[r2SCAN meta-GGA] La6CdIn (space group R32, rhombohedral): formation energy from the elements = -0.27 eV atom⁻¹
[r2SCAN meta-GGA] ZnO (space group P42/mnm): formation energy from the elements = -1.60 eV atom⁻¹ [experiment: ZnO (wurtzite, P63mc): formation enthalpy = -350.5 kJ/mol (298.15 K)]
[r²SCAN+rVV10] SiCH2Br2 (space group Cc, monoclinic): formation energy from the elements = -0.53 eV atom⁻¹
[r²SCAN+rVV10] PbLa2S4 (space group I-42d): formation energy from the elements = -2.00 eV atom⁻¹